When gadolinium dodecaboride (GdB12) (Fm-3m, cubic) (uniaxial [110] strain of -1%) is calculated with PBEsol, the average volume per atom is 8.0 Å³/atom.
We ran PBEsol on Ba2O6PbZr (P4/mmm, tetragonal) and found that its average volume per atom is 15.2 Å³/atom.
We ran PBE on CoFe3Ni2 (P4/mmm, tetragonal) (biaxial ε∥ = +2%, (001) plane) and found that its average volume per atom is 11.5 Å³/atom.
When InN4Sc3 (Pm-3m, cubic) is calculated with LDA, the average volume per atom is 11.3 Å³/atom.